Simulation summary

| formula | symmetry | method | result |
|---|---|---|---|
| NaMgAlH6 | P42nm | DFT-r2SCAN | 3p orbital population per Al atom (occupied states) 2.0; centre of gravity of the occupied Al 3p states with respect to the top of the valence band -2.89 eV; 1s orbital population per H atom (occupied states) 1.4; centre of gravity of the occupied H 1s states with respect to the top of the valence band -2.15 eV |
| YRu2IrB | P4/mmm | DFT-r2SCAN | 2p orbital population per B atom (occupied states) 2.5; EF-referenced center of mass of the occupied B 2p partial DOS -4.23 eV |